Calculated properties

CsCl-type NiTi by r²SCAN+D3 => spin magnetic moment μS on the titanium atom 0.00 Bohr magnetons, spin magnetic moment μS on the nickel atom 0.00 Bohr magnetons